DFT results

According to DFT-PBE, PrFe4Sb2 (P42/mnm) has a ΔH<sub>f</sub> of -0.16 eV per atom.

At the DFT-PBEsol level, pentatitanium trisilicide (P6<sub>3</sub>/mcm, #193) shows a theoretical band gap E<sub>g</sub> of 0.00 eV. As measured, it has a band gap of 0 eV (metallic, no gap).

According to PET-MAD-S 1.6 (machine-learned potential), K<sub>2</sub>PbSnI<sub>6</sub> (P4/mmm, #123) has a volume of 48.9 A^3/atom.

At the DFT-PBE level, MgCdSn<sub>2</sub>O<sub>6</sub> (Cm, #8) shows a theoretical minimum direct band gap of 1.250 eV.

At the DFT-r2SCAN level, TaTiRu<sub>2</sub> (P4/mmm, #123) (+1.5% shear strain between [110] and [001]) shows a theoretical band gap E<sub>g</sub> of 0.00 eV.

According to PET-OMat-S (machine-learned potential), BaSrV2O6 (P4/mmm) has a volume of 12.4 A^3/atom.

At the PW91 level, ordered Hf<sub>0.6</sub>Ti<sub>0.4</sub>N (I4/mmm, #139) shows a ΔH<sub>f</sub> of -1.77 eV per atom.

According to HSE06@PBE, lithium bismuthate (R3c, #161) (on the lattice of LiNbO3) has a theoretical minimum direct band gap of 2.284 eV. Experimentally, unstrained LiBiO3 (Pccn) has an optical gap of 1.7 eV (diffuse reflectance).

At the PET-OMat-S (machine-learned potential) level, CoRu (P4/mmm) (remark: without LO-TO splitting) shows a highest optical phonon frequency at Γ of 188 1/cm.

According to DFT-PBEsol, Ga6Al2SbAs7 (P3m1) has a volume of 23.5 A^3/atom.

According to DFT-PBEsol, Hf<sub>2</sub>ZrSi<sub>3</sub>O<sub>12</sub> (P1, #1) has a ΔH<sub>f</sub> of -3.09 eV per atom.

According to DFT (LDA), wurtzite aluminium antimonide (-1.5% biaxial strain in the (0001) plane) has a m<sub>h</sub>* (harmonic average over directions) of 0.233 m₀, an E(ε) − E(0) of 5.249 meV per atom and an average in-plane normal stress (+ tensile, − compressive) of -2.017 GPa. In the lab, unstrained AlSb (F-43m) shows a hole mass of 0.4 m_e (mean value).

At the DFT (LDA) level, lanthanum dititanate pyrochlore (+0.5% uniaxial strain along [110]) shows a theoretical minimum direct band gap of 2.736 eV. As measured, unstrained La2Ti2O7 (P21) has an optical gap of 4.0 eV.

At the DFT-PBE level, TaNbO<sub>5</sub> (P2<sub>1</sub>/m, #11) (at 16 GPa) shows a m<sub>h</sub>* (harmonic average over directions) of 1.910 m₀.

At the DFT (LDA) level, Al3SbAs2 (P3m1) (-3% biaxial strain in the (0001) plane) shows a m<sub>h</sub>* (harmonic average over directions) of 0.245 m₀, an E(ε) − E(0) of 21.21 meV per atom and an average in-plane normal stress (+ tensile, − compressive) of -4.878 GPa.

According to DFT-r2SCAN, Cd<sub>4</sub>Hg<sub>2</sub>SeS<sub>5</sub> (P3m1, #156) (+4.5% biaxial strain in the (11-20) plane) has a volume of 27.4 A^3/atom.

According to PBE+U, Ag<sub>2</sub>FeCrF<sub>7</sub> (Imma, #74) has a largest single-site spin moment (m<sub>max</sub>) of 3.790 Bohr magnetons.

According to PET-OMat-S (machine-learned potential), WTiSi<sub>2</sub> (Pmc2<sub>1</sub>, #26) (+1% biaxial strain in the (001) plane) has an E(ε) − E(0) of 2.507 meV per atom and an average in-plane normal stress (+ tensile, − compressive) of 2.724 GPa.

According to GFN1-xTB (tight binding), Mo<sub>4</sub>SSe<sub>6</sub>Te (Pm, #6) (remark: doubtful: it relaxed to a cell whose proportions differ from the given one's by over 8%) has a lowest zone-centre optic mode frequency (negative when imaginary) of 27.03 1/cm.

According to vdW-DF-cx, 3C-carborundum (F-43m, #216) (+3% uniaxial strain along [110]) has an electron effective mass m* of 0.30 m₀. In experiments on unstrained SiC (zincblende, F-43m), the electron mass is 0.31 m_e.

At the PET-OMat-S (machine-learned potential) level, Co<sub>2</sub>Pt<sub>3</sub>PdSi<sub>3</sub> (Amm2, #38) shows a lowest zone-centre optic mode frequency (negative when imaginary) of 33.02 1/cm.

At the DFT-PBEsol level, CsCl-type MgPd (Pm-3m, #221) (+2% uniaxial strain along [001]) shows a density of electronic states g(E) within roughly 0.2 eV on either side of the Fermi level of 0.408 states/eV per atom, an avg. Fermi velocity v<sub>F</sub> of 6.201 10⁵ m/s and a σ<sub>uniaxial</sub> (tensile > 0) of -1.711 GPa.

At the WC level, Au2Cu (P63/mmc) (remark: doubtful: it includes the strain energy of another functional's geometry) shows a ΔH<sub>f</sub> of 0.01 eV per atom.

At the DFT (LDA) level, tetrachlorotitanium (P2/c, #13) shows a theoretical minimum direct band gap of 2.266 eV.